Computed values

methylated amorphous SiO2 (a model of SiOCH), with 2.8 Si-CH3 and 1.4 OH per nm², carrying the product of O-H* + Mo(NtBu)2(NMe2)2 → O-Mo(NtBu)2(NMe2)* + HNMe2, reaction Mo(NtBu)2(NMe2)* + H2 → MoH(NtBu)2* + HNMe2, 1.45 nm² supercell
functional: optB88-vdW//r2SCAN+rVV10
remark: not checked against measurements; one patch of a glass that a learned potential made; the reference surface relaxed to a lower form; the slab may have a lower form
energy barrier with respect to the adsorbed state: 1.37 eV
energy of the transition state with respect to the separated reactants: 1.29 eV
reaction energy to the adsorbed products, relative to the separated reactants: -0.28 eV
reaction energy to the fully separated products, referenced to the separated reactants: 0.90 eV
product desorption energy: 1.18 eV

H-covered Si(110), reaction GaCH3(g) + H* → GaH(CH3)* (insertion in a surface bond) at a surface Si atom, 1.25 nm² cell
functional: HSE06-D3(BJ)//r2SCAN+rVV10 with a ωB97M-V cluster correction
remark: not checked against measurements
ΔE‡ relative to the adsorbed reactants: 0.82 eV
barrier height measured from the separated reactants: 0.42 eV
activation energy of the backward reaction: 1.58 eV
largest energy rise from any state to any later state along the reaction coordinate: 0.82 eV